crystal	theory	remark	thermochemical threshold at 0 K [eV]
gas-phase dissociative ionization e⁻ + PH2(NMe2) → PH(NMe2) + H⁺ + 2 e⁻	CCSD(T)//ωB97X-D3(BJ)	not checked against measurements	16.74
gas-phase dissociative ionization e⁻ + V(NMe2)4 → V(NMe2)3 + NMe2⁺ + 2 e⁻	ωB97M-V//ωB97X-D3(BJ)	not checked against measurements; a ground state's spin is unsure; the ion is taken intact, though it has a lower isomer	11.71